Simulation summary

compound & space group & case & theory & result \\
\hline
TiGeSi & Fdd2 & - & DFT-PBEsol & near-Fermi-level density of states (DOS, window half-width ≈ 0.2 eV) 0.362 states/eV per atom \\
Cd2Si2P3I3 & Cm & - & rev-vdW-DF2 & near-Fermi-level density of states (DOS, window half-width ≈ 0.2 eV) 0.219 states/eV per atom \\
Ni$_{2}$Ti$_{2}$HfSi$_{3}$ & Pm & ε$_{biax}$ = +2% in the (001) plane & DFT-PBEsol & near-Fermi-level density of states (DOS, window half-width ≈ 0.2 eV) 1.017 states/eV per atom; energy difference ΔE with respect to the unstrained lattice 2.432 meV/atom; mean biaxial stress (tension positive) 1.496 GPa \\
MoTa & Cmmm & - & DFT (LDA) & near-Fermi-level density of states (DOS, window half-width ≈ 0.2 eV) 0.723 states/eV per atom \\
HfTe$_{2}$ & - & 2D sheet & DFT-PBE & near-Fermi-level density of states (DOS, window half-width ≈ 0.2 eV) 0.238 states/eV per atom; average in-plane Young's modulus of the sheet 43.61 N/m \\
BiPd & R-3m & - & DFT-PBE & near-Fermi-level density of states (DOS, window half-width ≈ 0.2 eV) 0.458 states/eV per atom; average v$_{F}$ 8.963 10⁵ m/s; total-energy difference E − E_Cmc21 150.2 meV/atom \\
RuPI & P-6m2 & - & DFT-PBE & near-Fermi-level density of states (DOS, window half-width ≈ 0.2 eV) 1.175 states/eV per atom \\
HgLiB$_{2}$C$_{2}$ & P$\bar{3}$m1 & - & DFT-PBE & near-Fermi-level density of states (DOS, window half-width ≈ 0.2 eV) 0.232 states/eV per atom \\
PdCo$_{3}$B$_{2}$ & Fmm2 & +1.5% axial strain in the [001] direction & DFT-PBEsol & near-Fermi-level density of states (DOS, window half-width ≈ 0.2 eV) 1.182 states/eV per atom; spin polarization near the Fermi level -55.21 %; largest local spin magnetic moment μ$_{spin}$ 0.940 Bohr magnetons; energy difference ΔE with respect to the unstrained lattice 1.563 meV/atom; σ$_{uniaxial}$ (tensile > 0) 3.411 GPa \\
SnCd$_{4}$S$_{3}$Te$_{2}$ & I4mm & external pressure of 0.5 GPa & DFT-PBE & near-Fermi-level density of states (DOS, window half-width ≈ 0.2 eV) 0.168 states/eV per atom \\
layered perovskite Sr2MoO4 & I4/mmm & -2.4% uniaxial strain along [100] & DFT-PBEsol & near-Fermi-level density of states (DOS, window half-width ≈ 0.2 eV) 0.311 states/eV per atom; energy difference ΔE with respect to the unstrained lattice 8.173 meV/atom; σ$_{uniaxial}$ (tensile > 0) -7.995 GPa \\
MoN & P6$_{3}$/mmc & ε$_{biax}$ = -3% in the (0001) plane & DFT (LDA) & near-Fermi-level density of states (DOS, window half-width ≈ 0.2 eV) 0.394 states/eV per atom \\
BiSn$_{2}$Ni$_{6}$Sb & Pmm2 & - & SCAN & near-Fermi-level density of states (DOS, window half-width ≈ 0.2 eV) 0.502 states/eV per atom \\
Co2NiSn2S2 & C2/m & -1% uniaxial strain along [001] & DFT-PBEsol & near-Fermi-level density of states (DOS, window half-width ≈ 0.2 eV) 0.754 states/eV per atom; energy difference ΔE with respect to the unstrained lattice 0.706 meV/atom; σ$_{uniaxial}$ (tensile > 0) -1.508 GPa \\
Bi$_{2}$SnSr & I4/mmm & +0.8% axial strain in the [110] direction & DFT-PBEsol & near-Fermi-level density of states (DOS, window half-width ≈ 0.2 eV) 0.593 states/eV per atom; energy difference ΔE with respect to the unstrained lattice 0.287 meV/atom; σ$_{uniaxial}$ (tensile > 0) 0.295 GPa \\
Mo$_{2}$W$_{3}$ & Fmmm & ε$_{biax}$ = -3.6% in the (100) plane & DFT (LDA) & near-Fermi-level density of states (DOS, window half-width ≈ 0.2 eV) 0.543 states/eV per atom \\
Al$_{3}$W & I4/mmm & - & DFT-r2SCAN & near-Fermi-level density of states (DOS, window half-width ≈ 0.2 eV) 0.601 states/eV per atom; average v$_{F}$ 4.215 10⁵ m/s \\
NiFeF$_{4}$ & Cmmm & - & DFT-PBE & near-Fermi-level density of states (DOS, window half-width ≈ 0.2 eV) 0.696 states/eV per atom; spin polarization near the Fermi level 0.01 %; largest local spin magnetic moment μ$_{spin}$ 3.463 Bohr magnetons \\
Zn$_{4}$Cu$_{2}$AuRh & Pmmm & - & WC & near-Fermi-level density of states (DOS, window half-width ≈ 0.2 eV) 0.336 states/eV per atom \\
1T-NbTe2 & P-3m1 & -3% biaxial strain in the (0001) plane & vdW-DF-C09 & near-Fermi-level density of states (DOS, window half-width ≈ 0.2 eV) 0.717 states/eV per atom; average v$_{F}$ 4.403 10⁵ m/s; energy difference ΔE with respect to the unstrained lattice 19.66 meV/atom; mean biaxial stress (tension positive) -3.705 GPa \\
V$_{3}$AlO$_{6}$ & R3 & +1.2% axial strain in the [0001] direction & DFT-PBE & near-Fermi-level density of states (DOS, window half-width ≈ 0.2 eV) 0.678 states/eV per atom; spin polarization near the Fermi level 99.71 %; largest local spin magnetic moment μ$_{spin}$ 1.867 Bohr magnetons; energy difference ΔE with respect to the unstrained lattice 0.900 meV/atom; σ$_{uniaxial}$ (tensile > 0) 2.737 GPa \\
SrRu2As2 & I4/mmm & -1% uniaxial strain along [100] & DFT-PBEsol & near-Fermi-level density of states (DOS, window half-width ≈ 0.2 eV) 0.349 states/eV per atom; energy difference ΔE with respect to the unstrained lattice 0.932 meV/atom; σ$_{uniaxial}$ (tensile > 0) -1.492 GPa \\
Pt2In3 & P-3m1 & - & DFT-PBE & near-Fermi-level density of states (DOS, window half-width ≈ 0.2 eV) 0.249 states/eV per atom; unscreened plasma energy averaged over polarisation directions 5.101 eV; intraband plasma frequency ω$_{p}$ (E ∥ ab) 5.542 eV; free-carrier plasma energy in the c direction 4.078 eV; directionally averaged resistivity–mean free path product 18.52 10⁻¹⁶ Ω m²; ab-plane ρ × λ 15.99 10⁻¹⁶ Ω m² \\
TaNb3C2N2 & Pmm2 & +1.5% biaxial strain in the (001) plane & DFT-r2SCAN & near-Fermi-level density of states (DOS, window half-width ≈ 0.2 eV) 0.544 states/eV per atom; energy difference ΔE with respect to the unstrained lattice 10.80 meV/atom; mean biaxial stress (tension positive) 10.20 GPa \\